Computed values

diffusion Monte Carlo on cohesion (with LDA's fixed nodes, against r²SCAN+rVV10) predicts that rhombohedral BaBe$_{2}$O$_{3}$ in R3 has a correction by diffusion Monte Carlo to the cohesive energy of -0.32 eV per atom.